{"compound": "In5P2As3", "space_group": "No. 160", "method": "PBEsol", "energy of formation [eV per atom]": -0.19}